Computed values

When TiO2 (P42/mnm) is measured, the formation enthalpy is -225.7 kcal/mol (rutile). PBEsol predicts that rutile (titania) has an energy of formation of -3.14 eV/atom.